Computed values

DFT (r2SCAN) gives a pair made of a Re dopant on a Mo site and a C dopant on a S site in 2H-molybdenum disulfide (P6₃/mmc, no. 194) (2H polytype, at the measured lattice, charge +1, Cs symmetry, atom: the defect's C, with 1 Re and 2 Mo as neighbours) a largest principal self-force constant with all other atoms frozen of 16.8 eV/Å², a second-largest eigenvalue of the single-atom Hessian (all other atoms frozen) of 16.4 eV/Å² and a smallest eigenvalue of the on-site force-constant matrix with all other atoms held fixed of 14.3 eV/Å².
DFT (r2SCAN) gives a pair made of interstitial H and a Mg dopant on a Ti site in antiferrodistortive strontium titanate (charge -1, Cs symmetry, atom: the defect's Mg, with 6 O and 1 H as neighbours) (remark: the perfect host has unstable modes in r2SCAN) a largest principal self-force constant with all other atoms frozen of 16.3 eV/Å², a second-largest eigenvalue of the single-atom Hessian (all other atoms frozen) of 12.9 eV/Å² and a smallest eigenvalue of the on-site force-constant matrix with all other atoms held fixed of 12.8 eV/Å².
DFT (r2SCAN) gives a pair made of interstitial Li and a C dopant on an As site in zinc-blende gallium arsenide (F-43m, no. 216) (charge 0, C3v symmetry, atom: the defect's Li, with 1 C, 3 As and 6 Ga as neighbours) a largest principal self-force constant with all other atoms frozen of 3.85 eV/Å², a second-largest eigenvalue of the single-atom Hessian (all other atoms frozen) of 3.81 eV/Å² and a smallest eigenvalue of the on-site force-constant matrix with all other atoms held fixed of 3.21 eV/Å².
DFT (r2SCAN) gives a pair made of interstitial C and Sn at a substitutional site in diamond cubic silicon (charge -1, Cs symmetry, atom: the defect's C, with 3 Si as neighbours) (remark: the defect has a further local mode, which wasn't calculated) a largest principal self-force constant with all other atoms frozen of 39.4 eV/Å², a second-largest eigenvalue of the single-atom Hessian (all other atoms frozen) of 25.2 eV/Å² and a smallest eigenvalue of the on-site force-constant matrix with all other atoms held fixed of 1.94 eV/Å².
DFT (r2SCAN) predicts that a pair made of interstitial H and a Sc monovacancy in C-type scandium oxide (charge 0, C1 symmetry, atom: the defect's O, with 1 O and 3 Sc as neighbours) has a largest principal self-force constant with all other atoms frozen of 22.2 eV/Å², a second-largest eigenvalue of the single-atom Hessian (all other atoms frozen) of 11.7 eV/Å² and a smallest eigenvalue of the on-site force-constant matrix with all other atoms held fixed of 4.87 eV/Å².
DFT (r2SCAN) gives a pair made of an O monovacancy and a Na dopant on a Zn site in wurtzite zinc oxide (charge -1, Cs symmetry, atom: the defect's Na, with 3 O as neighbours) a largest principal self-force constant with all other atoms frozen of 7.42 eV/Å², a second-largest eigenvalue of the single-atom Hessian (all other atoms frozen) of 6.57 eV/Å² and a smallest eigenvalue of the on-site force-constant matrix with all other atoms held fixed of 3.69 eV/Å².
DFT (r2SCAN) predicts that a pair made of a N interstitial and a N interstitial in wurtzite aluminum nitride (P6₃mc, no. 186) (charge +1, C1 symmetry, atom: the other of the defect's two N, with 2 N and 2 Al as neighbours) has a largest principal self-force constant with all other atoms frozen of 61.2 eV/Å², a second-largest eigenvalue of the single-atom Hessian (all other atoms frozen) of 37.1 eV/Å² and a smallest eigenvalue of the on-site force-constant matrix with all other atoms held fixed of 5.17 eV/Å².
DFT (r2SCAN) gives C on O's site next to interstitial Ga in beta-Ga2O3 (C2/m) (charge +3, at a 3-fold site of O, C1 symmetry, atom: the defect's C, with 1 O and 3 Ga as neighbours) a largest principal self-force constant with all other atoms frozen of 31.2 eV/Å², a second-largest eigenvalue of the single-atom Hessian (all other atoms frozen) of 22.1 eV/Å² and a smallest eigenvalue of the on-site force-constant matrix with all other atoms held fixed of 18.7 eV/Å².
DFT (r2SCAN) predicts that a pair made of a Si antisite on the C site and a F dopant on a C site in 4H-silicon carbide (P6₃mc, no. 186) (4H polytype, charge -1, C1 symmetry, atom: the defect's F, with 1 Si as neighbours) (remark: the structure may be metastable in r2SCAN) has a largest principal self-force constant with all other atoms frozen of 35.2 eV/Å², a second-largest eigenvalue of the single-atom Hessian (all other atoms frozen) of 4.15 eV/Å² and a smallest eigenvalue of the on-site force-constant matrix with all other atoms held fixed of 2.08 eV/Å².
DFT (r2SCAN) predicts that Li on Ga's site next to Si on Ga's site in wurtzite GaN (P63mc) (charge 0, Cs symmetry, atom: the defect's Si, with 4 N as neighbours) has a largest principal self-force constant with all other atoms frozen of 34.3 eV/Å², a second-largest eigenvalue of the single-atom Hessian (all other atoms frozen) of 28.7 eV/Å² and a smallest eigenvalue of the on-site force-constant matrix with all other atoms held fixed of 27.5 eV/Å².
DFT (r2SCAN) gives Si on Al's site next to a vacancy of O in θ-Al2O3 (C2/m) (charge +1, at a 3-fold site of O, C1 symmetry, atom: the defect's Si, with 3 O as neighbours) a largest principal self-force constant with all other atoms frozen of 33.1 eV/Å², a second-largest eigenvalue of the single-atom Hessian (all other atoms frozen) of 29.3 eV/Å² and a smallest eigenvalue of the on-site force-constant matrix with all other atoms held fixed of 21.5 eV/Å².
DFT (r2SCAN) gives a pair made of an O interstitial and a Ti dopant on a Hf site in ferroelectric orthorhombic hafnium oxide (charge +2, at a 3-fold site of O, C1 symmetry, atom: the defect's O with the shorter distance to its nearest O, with 1 O, 1 Ti and 2 Hf as neighbours) a largest principal self-force constant with all other atoms frozen of 28.3 eV/Å², a second-largest eigenvalue of the single-atom Hessian (all other atoms frozen) of 15.1 eV/Å² and a smallest eigenvalue of the on-site force-constant matrix with all other atoms held fixed of 6.26 eV/Å².